Calculated properties

DFT (r2SCAN) run on orthorhombic LaPdZn₂Ga in Imm2 finished: electron occupation of the 3d subshell per zinc atom = 9.9, zinc 3d band centre (filled states only, Fermi level at zero) = -7.38 eV, electron occupation of the 4s subshell per gallium atom = 1.3, gallium 4s band centre (filled states only, Fermi level at zero) = -6.64 eV, electron occupation of the 4p subshell per gallium atom = 2.8, gallium 4p band centre (filled states only, Fermi level at zero) = -2.37 eV
DFT (r2SCAN) run on trigonal Ba₂YCu₂F₁₁ in P3₂ finished: spacing between the uppermost valence band and the next one of like spin = 0.00 eV, E_VBM − E_VBM(opposite spin) = 0.10 eV